Relaxed structures from a DFT study of the reaction GeH4(g) + Cl* → GeH3* + HCl(g) (exchange with a surface group; the two bonds swap partners) at a surface Sn atom next to Ge on Cl-covered Ge(001)-2×1

They can include metastable forms and reference structures, such as a clean host or a free molecule. Learned potentials proposed many of the starting structures, and made any amorphous part.

A slab (Cl15Ge112H35Sn), relaxed in r2SCAN+rVV10 with the first 64 atoms held:
163
Lattice="16.001 0 0 0 16.001 0 0 0 27.5" pbc="T T F"
H 2 0.829 6
H 6 0.829 6
H 10.001 0.829 6
H 14.001 0.829 6
H 2 3.171 6
H 6 3.171 6
H 10.001 3.171 6
H 14.001 3.171 6
H 2 4.829 6
H 6 4.829 6
H 10.001 4.829 6
H 14.001 4.829 6
H 2 7.171 6
H 6 7.171 6
H 10.001 7.171 6
H 14.001 7.171 6
H 2 8.83 6
H 6 8.83 6
H 10.001 8.83 6
H 14.001 8.83 6
H 2 11.172 6
H 6 11.172 6
H 10.001 11.172 6
H 14.001 11.172 6
H 2 12.83 6
H 6 12.83 6
H 10.001 12.83 6
H 14.001 12.83 6
H 2 15.172 6
H 6 15.172 6
H 10.001 15.172 6
H 14.001 15.172 6
Ge 2 2 7
Ge 6 2 7
Ge 10.001 2 7
Ge 14.001 2 7
Ge 2 6 7
Ge 6 6 7
Ge 10.001 6 7
Ge 14.001 6 7
Ge 2 10.001 7
Ge 6 10.001 7
Ge 10.001 10.001 7
Ge 14.001 10.001 7
Ge 2 14.001 7
Ge 6 14.001 7
Ge 10.001 14.001 7
Ge 14.001 14.001 7
Ge 0 2 8.414
Ge 4 2 8.414
Ge 8.001 2 8.414
Ge 12.001 2 8.414
Ge 0 6 8.414
Ge 4 6 8.414
Ge 8.001 6 8.414
Ge 12.001 6 8.414
Ge 0 10.001 8.414
Ge 4 10.001 8.414
Ge 8.001 10.001 8.414
Ge 12.001 10.001 8.414
Ge 0 14.001 8.414
Ge 4 14.001 8.414
Ge 8.001 14.001 8.414
Ge 12.001 14.001 8.414
Ge 4.026 0 9.821
Ge 7.973 0 9.822
Ge 12.03 0 9.821
Ge 15.974 0 9.822
Ge 4.028 4 9.823
Ge 7.978 4.001 9.824
Ge 12.023 4.002 9.827
Ge 15.973 3.999 9.82
Ge 4.03 8 9.824
Ge 7.972 8.001 9.823
Ge 12.025 8 9.824
Ge 15.972 8.001 9.822
Ge 4.027 12.001 9.821
Ge 7.979 12.001 9.823
Ge 12.026 12 9.825
Ge 15.974 12.002 9.821
Ge 2.001 0 11.16
Ge 10.002 0 11.156
Ge 1.998 3.998 11.156
Ge 9.998 4.014 11.177
Ge 1.999 8 11.157
Ge 9.997 7.999 11.163
Ge 2 12.001 11.158
Ge 10.002 11.992 11.171
Ge 5.997 0.001 11.305
Ge 14.002 -0.001 11.309
Ge 6.003 3.999 11.305
Ge 14.002 3.999 11.306
Ge 6.002 8 11.311
Ge 14 8 11.309
Ge 6.002 12.004 11.302
Ge 14.003 12.001 11.306
Ge 2 2 12.535
Ge 10.003 1.998 12.534
Ge 1.993 5.998 12.531
Ge 1.997 10 12.534
Ge 9.997 9.988 12.55
Ge 2.001 14 12.536
Ge 10.003 14.003 12.534
Ge 9.989 6.017 12.561
Ge 5.999 1.998 12.761
Ge 14.002 2 12.764
Ge 6.008 5.994 12.763
Ge 14 5.997 12.762
Ge 6.008 10.009 12.758
Ge 14.002 10.003 12.763
Ge 5.999 14.004 12.76
Ge 14.001 14 12.764
Ge 0.09 1.999 14.078
Ge 3.912 2.001 14.078
Ge 8.088 1.98 14.073
Ge 11.914 1.999 14.079
Ge 0.087 6 14.083
Ge 3.912 5.992 14.059
Ge 8.075 5.993 14.106
Ge 11.918 6.014 14.08
Ge 0.089 9.999 14.082
Ge 3.917 10.007 14.064
Ge 8.082 10.004 14.083
Ge 11.918 9.987 14.079
Ge 0.089 14 14.078
Ge 3.913 14.001 14.079
Ge 8.087 14.021 14.073
Ge 11.913 14 14.081
Ge 0.74 -0.001 15.332
Ge 3.26 0.001 15.333
Ge 8.746 -0.001 15.336
Ge 11.266 0 15.336
Ge 0.739 3.998 15.336
Ge 3.26 4.003 15.33
Ge 8.737 3.978 15.303
Ge 11.259 4.005 15.321
Ge 0.754 7.999 15.336
Ge 3.273 7.998 15.301
Ge 0.74 12 15.334
Ge 3.261 11.998 15.33
Ge 8.732 12.015 15.29
Ge 11.253 11.994 15.32
Ge 11.326 8 15.379
Sn 8.655 8.009 15.691
Cl 8 4.026 17.335
Cl 4.051 7.983 17.317
Cl 12.34 7.999 17.295
Cl 7.985 11.943 17.322
Cl 0.001 -0.001 17.353
Cl 3.998 0.002 17.354
Cl 12.002 0 17.358
Cl 0.001 3.996 17.357
Cl 4.005 4.012 17.35
Cl 11.965 4.013 17.357
Cl 0.101 7.997 17.385
Cl 0.001 12 17.354
Cl 4.005 11.985 17.352
Cl 11.946 11.981 17.36
Cl 8.002 15.998 17.355
Ge 8.175 8.195 18.255
H 6.76 8.702 18.454
H 8.384 6.812 18.846
H 9.211 9.185 18.761
